First-principles data

Compound	Symmetry	Case	Method	Remark	Result
BaLaNO	Pmc2₁, No. 26	neutral vacancy on the Ba sublattice, calculated in a cell of 32 atoms	PBEsol+D3(BJ)	doubtful	theoretical widest DOS gap near the Fermi level EF 1.160 eV
SrCa2MgAu4	R-3m	(10-10) surface, 4.3 Å film	HSE06 hybrid DFT	-	WF 2.60 eV
Y₂CI₂	P3̄m1, No. 164	neutral vacancy on the C sublattice, calculated in a cell of 45 atoms	HSE06+D3(BJ)	doubtful: the k-mesh, or the interpolation on it, may be too coarse	theoretical widest DOS gap near the Fermi level EF 0.816 eV; theoretical E_gap (HOMO-LUMO) 0.204 eV; net magnetic moment of the simulation cell (spin only) 2 μ_B; maximum local spin moment 0.068 μ_B
Y₂CoNi₃Ga₄ intermetallic	P4̄m2, No. 115	-	r2SCAN meta-GGA	-	density of electronic states g(E) within roughly 0.4 eV on either side of the Fermi level 0.641 states/eV per atom